First-principles data

Calculations on the recoil ejection of Al from the surface of AlN(0001) covered with ¾ F per top-layer Al (0 K, 1.00 nm² cell, Al kicked outward along the normal, 3 Al-N and 2 Al-F bonds to the surface, 1.69 Å below the topmost atom) with r2SCAN molecular dynamics (remark: not checked against measurements) yield an estimated final outward KE of ejected Al following a recoil of 18.23 eV of 1.71 eV and an estimated final outward KE of ejected Al following a recoil of 19.23 eV of 2.93 eV.